crystal & system & functional & remark & work function [eV] \\
\hline
Mn3Sb & (111) film, about 9 Å thick, with Ni for the outermost Mn & HSE06 & doubtful & 4.48 \\